Q: What does r2SCAN molecular dynamics give for the recoil ejection of TiCl from the surface of bare TiN(100) modified by 3:1 Cl-for-N replacement (2.8/nm²) (kick along the outward normal to the group TiCl as a whole with ligands that it shared with its neighbours, which has 1 Ti-N, 3 Ti-Cl and 1 Cl-Ti bonds to the surface and whose Ti lies 0.48 Å below the highest atom, 0.71 nm² cell at 0 K, one trajectory after a recoil of 10.74 eV)?
A: The magnetic moment enclosed by the atom-centred spheres of the TiCl at a simulation time of 89.75 fs is 1.81 μB, the magnetic moment enclosed by the atom-centred spheres of the TiCl at a simulation time of 110.06 fs is 1.91 μB, the magnetic moment enclosed by the atom-centred spheres of the TiCl at a simulation time of 132.97 fs is 2.03 μB and the magnetic moment enclosed by the atom-centred spheres of the TiCl at a simulation time of 159.8 fs is 2.05 μB.